When PdCu7In4 in P-3m1 is calculated with DFT (PBEsol), the enthalpy of formation is -0.05 eV atom⁻¹.
We ran DFT (PBE) on PdNi₃GeSi₃ in Pm (at a pressure of 8 GPa) and found that its distance from Pd to its farthest first-shell neighbor is 2.768 Å and its relative change in volume ΔV/V0 is -4.586 %.
When Ge₅SnSiC₅ in Pm (uniaxial [010] strain of +0.5%) is calculated with MACE-MPA-0 (machine-learned potential), the E_strained − E_unstrained is 0.151 meV per atom and the uniaxial stress (+ tensile, − compressive) is 0.643 GPa.
We ran SevenNet-0 (machine-learned potential) on Ti₄Cr₂CN in P3̄m1 and found that its elastic modulus C11 is 262.1 GPa, its elastic modulus C12 is 147.1 GPa, its elastic modulus C13 is 116.2 GPa, its elastic modulus C33 is 278.5 GPa and its elastic modulus C44 is -4.51 GPa.